Calculated properties

Task: estimate the r2SCAN result for the AlCdSbSe(11-20) surface (space group R3m, rhombohedral) (15.2 Å film).
Answer: valence band maximum below the vacuum level 5.35 eV

Task: estimate the HSE12 result for Sn3Ge2Se10 (space group C2/m, monoclinic).
Answer: calculated band gap 1.02 eV

Task: estimate the HISS result for the (110) surface of RbTlS (space group C2/m) (4.2 Å film).
Answer: valence band maximum below the vacuum level 4.56 eV

Task: estimate the PBEsol result for the neutral Nb_Mn defect (next to 8 Ti) in Mn3NbTi2 (space group P4/mmm, tetragonal) (24-atom cell, from the pure elements).
Answer: E_f 1.43 eV

Q: What does PBEsol give for Pt3CaP (space group I4mm, tetragonal)?
A: The density of states N(E) averaged over approximately E_F ± 0.4 eV is 0.470 states/eV per atom.

Q: What does PBEsol give for marcasite-type ruthenium dinitride?
A: The volume is 8.8 Å^3/atom.

Q: What does r2SCAN give for the Ga3Fe2(0001) surface (space group P-3m1, trigonal) (4.9 Å film)?
A: The average nearest-neighbor distance is 2.357 angstrom, the slab thickness between the outermost nuclei is 3.971 angstrom and the minimum nearest-neighbour distance is 2.339 angstrom.

Q: What does r2SCAN give for a neutral As vacancy in Rb2NaAsF6 (space group Fm-3m) (40-atom cell)?
A: The total spin magnetic moment of the cell is 1 μB and the maximum local spin moment is 0.296 μB.

Q: What does r2SCAN-L give for Al7Ag2Ca3 (space group R-3m, rhombohedral)?
A: The density of states N(E) averaged over approximately E_F ± 0.4 eV is 0.382 states/eV per atom.

Task: estimate the PBEsol result for the Ta_La defect in T′-lanthanum cuprate (1 in 10).
Answer: energy of substitution -0.02 eV

Q: What does MS-PBEl give for the neutral Pd_Hf defect in Pd3Hf (space group Pm-3m, cubic) (32-atom cell, Hf-rich) (remark: doubtful: it includes the strain energy of another functional's geometry)?
A: The E_f is 4.26 eV.

Task: estimate the r2SCAN result for Cs2GeCl5I (space group I4mm, tetragonal).
Answer: unit-cell parameter a 7.700 angstrom, lattice constant c 10.07 angstrom, ρ 3.573 g cm⁻³, average nearest-neighbor distance 2.676 angstrom and mean nearest-neighbour distance of Cl 2.322 angstrom

Task: estimate the HISS result for the CaSr4S5(100) surface (space group I4/mmm, tetragonal) (4.2 Å film).
Answer: electron affinity (EA) 1.69 eV

Task: estimate the MACE-MPA-0 (machine-learned potential) result for Sn2Sc3LaSr2O12 (space group R3, rhombohedral).
Answer: elastic stiffness constant C44 63.34 GPa, maximum phonon frequency at Γ (simulation cell) 693.4 1/cm, E_mix (ref. SrLa2SnO6 and SrSc2SnO6, both R3) -16.97 meV/atom, Hill-averaged Poisson ratio 0.277, v_L (polycrystal) 6.311 km s⁻¹ and shear sound speed (polycrystalline) 3.503 km s⁻¹

Q: What does r2SCAN give for Zr3NiLiCuAl3 (space group P-62c)?
A: The volume is 16.6 Å^3/atom.

Q: What does PET-OMat-S (machine-learned potential) give for the neutral V_Se defect (site 1 of 9) in Ti2Hf3Se9Te (space group P3m1, trigonal) (45-atom cell, from the pure elements) (remark: doubtful: it includes the strain energy of another functional's geometry)?
A: The E_f is 2.99 eV.